Formula & Symmetry & Theory & Remark & Mixing enthalpy with respect to I4mm SrAcO₂I and I4mm SrYO₂I [meV atom⁻¹] \\
\hline
Sr₂AcYO₄I₂ & Amm2, No. 38 & revTPSS & doubtful: it includes the strain energy of another functional's geometry & -2.656 \\